La₃Y₁₃O₂₄ (P1) by DFT-r2SCAN -> electron mass (at 16° from a) 0.63 m_e, electron mass (at 22° from [110]) 0.65 m_e, electron mass (at 12° from the normal to the ab plane) 0.67 m_e
RbMnBr₂F (P4/mmm) by r2SCAN+U+rVV10 -> net moment 0.00 μB per atom
C8H20N6NiS2 (P-1) by r2SCAN with spin–orbit coupling -> valence spin splitting 0.00 meV, valence spin splitting coefficient α 0.00 eV Å, conduction spin splitting 0.00 meV, conduction spin splitting coefficient α 0.00 eV Å
Sr₂Pd₄InSb₃ (P4̄m2) by DFT-r2SCAN -> interband ε2 (3 eV) 5.6, interband ε2 (5 eV) 6.6
Sc₂MgFe (P4/mmm) by DFT-r2SCAN -> states at the Fermi level per eV per atom of its element (Sc 3d) 0.62, states at the Fermi level per eV per atom of its element (Fe 3d) 1.20
LaZnFeTiO₆ (Pc) by r2SCAN+U -> volume 12.1 Å³ per atom
La3ZnGa3Ge2 (P-62m) by DFT-r2SCAN -> interband ε2 (3 eV) 18, interband ε2 (5 eV) 6.0
Fr₂PtSb (Amm2) by DFT-HSE06 -> computed band gap 0.00 eV
RhPt₈Ga₆ (R3̄) by DFT-r2SCAN -> permittivity at 633 nm (ε1) -4.9, permittivity at 633 nm (ε2) 18
Li₄BeN₂ (R3̄m) by DFT-r2SCAN -> energy of formation -0.70 eV per atom
Bi₂ZnO₆ (P4₂/mnm) by DFT-HSE06 -> computed least direct gap 0.60 eV, computed band gap with spin-orbit coupling 0.55 eV, computed least direct gap with spin-orbit coupling 0.66 eV [experimental value: optical gap 1.53 eV (diffuse reflectance)]
NdFe₄Al₈ (I4/mmm) by DFT-r2SCAN -> electrons per atom (filled shells, Nd 5d) 2.7, band centre from the Fermi level (filled shells, Nd 5d) -2.63 eV, electrons per atom (filled shells, Fe 3d) 6.9, band centre from the Fermi level (filled shells, Fe 3d) -2.29 eV, electrons per atom (filled shells, Al 3p) 2.2, band centre from the Fermi level (filled shells, Al 3p) -3.75 eV
Rb₂NiPd₃F₁₂ (C2) by r2SCAN+U -> electron density of states mass 12 m_e, effective density of conduction states at 300 K 1.1e+21 per cm³, distance to the next conduction band of its spin 0.01 eV, hole mass 3.1 m_e, hole density of states mass 6.6 m_e, effective density of valence states at 300 K 4.3e+20 per cm³
Ca₃P (Pnma) by r2SCAN+rVV10 -> nearest neighbours (Ca–P) 2.90 Å
Rb₃Na₃MgBr₈ (R3̄m) by r2SCAN+rVV10 -> electrons per atom (filled shells, Rb 4p) 6.0, band centre from the valence band top (filled shells, Rb 4p) -9.04 eV, electrons per atom (filled shells, Br 4p) 5.8, band centre from the valence band top (filled shells, Br 4p) -0.80 eV
V3Ni2Rh3 (Pmmm) by DFT-r2SCAN -> elastic constant (C44) 150 GPa, elastic constant (C55) 166 GPa, elastic constant (C66) 158 GPa